IrFeNb2 in P4/mmm by DFT-PBEsol (remark: doubtful) -> net magnetic moment μ 0.3 μB/atom
A-type Eu2O3 in P-3m1 by DFT-PBEsol -> net magnetic moment μ 2.4 μB/atom
RaCr2Bi2 in I4/mmm, -1% biaxial strain in the (110) plane by EV93 -> net magnetic moment μ 0.0 μB/atom
Al3CrCd2O8 in R-3m, [11-20]–[0001] shear strain: +3.38% by DFT-HSE06 -> net magnetic moment μ 0.2 μB/atom
Ag5V in P2/m by SOGGA -> net magnetic moment μ 0.0 μB/atom
GaPtV in Cmcm, uniaxial strain ε = -3% along [010] by DFT-r2SCAN -> net magnetic moment μ 0.0 μB/atom
rutile VO2 in P42/mnm, +2.25% shear strain between [110] and [001] by AM05 -> net magnetic moment μ 0.3 μB/atom
V2ZrO6 in Cm, magnetic configuration: parallel by DFT-r2SCAN -> net magnetic moment μ 0.2 μB/atom